* monoclinic WLaO₄ in C2/c, #15, biaxially strained by +1% in the (010) plane: r²SCAN longest O bond length in the first coordination shell 2.239 Å, out-of-plane strain normal to (010) -1.159 %
* p-chloranil (C₆Cl₄O₂), biaxially strained by +1.5% in the (001) plane: HSE06+D3 longest O bond length in the first coordination shell 1.212 Å
* orthorhombic Ti₂BaO₅ in Pnma, #62, biaxially strained by -0.75% in the (100) plane: r²SCAN longest O bond length in the first coordination shell 1.993 Å, out-of-plane strain normal to (100) 1.038 %
* triclinic C₁₄H₁₂N₂O₄ in P-1, #2, biaxially strained by +0.8% in the (001) plane: HSE06+D3 longest O bond length in the first coordination shell 1.226 Å, out-of-plane strain normal to (001) -1.035 %
* ScBiO4 in Cmmm: HSE06 longest O bond length in the first coordination shell 2.138 Å
* triclinic C₁₄H₁₄N₄O₆ in P-1, #2, +1.2% axial strain in the [010] direction: HSE06+D3 longest O bond length in the first coordination shell 1.267 Å, mean transverse strain ε_trans -0.465 %
* orthorhombic Cu₂O in Imma, #74, biaxially strained by -0.5% in the (010) plane: r²SCAN longest O bond length in the first coordination shell 1.873 Å, out-of-plane strain normal to (010) 0.138 %
* TcPt3O6 in Cmmm, -3% biaxial strain in the (010) plane: r²SCAN longest O bond length in the first coordination shell 2.566 Å, out-of-plane strain normal to (010) 3.258 %
* monoclinic CoSr₂N₂O₈ in C2/m, #12, pressure: 4 GPa: r²SCAN (remark: doubtful: the cells may be in different spin or electronic states, so their differences needn't come from the stated change) longest O bond length in the first coordination shell 1.435 Å, change in cell volume -5.752 %
* C6H7NO3 in P21/m, at 1.5 GPa: r2SCAN+D3(BJ) longest O bond length in the first coordination shell 1.448 Å, change in cell volume -8.088 %
* monoclinic Mo₂MnMgO₈ in P2, #3, biaxially strained by +0.5% in the (010) plane: HSE06 longest O bond length in the first coordination shell 2.183 Å, out-of-plane strain normal to (010) -0.431 %
* monoclinic C₁₄H₈O₂ in P2₁/c, #14, pressure: 1 GPa: HSE06+D3 longest O bond length in the first coordination shell 1.224 Å, change in cell volume -6.615 %
* orthorhombic Ge₂SnSiO₈ in Pmmm, #47, -1% axial strain in the [001] direction: r²SCAN longest O bond length in the first coordination shell 1.990 Å, mean transverse strain ε_trans 0.100 %
* triclinic C₁₆H₂₂O₈ in P-1, #2, pressure: 3 GPa: r2SCAN+D3(BJ) longest O bond length in the first coordination shell 1.453 Å, change in cell volume -13.23 %
* orthorhombic V₂MgO₅ in Cmcm, #63, -2.4% axial strain in the [001] direction: r²SCAN longest O bond length in the first coordination shell 2.034 Å, mean transverse strain ε_trans 0.729 %
* triclinic SnTiMg₄O₈ in P-1, #2: r²SCAN longest O bond length in the first coordination shell 2.250 Å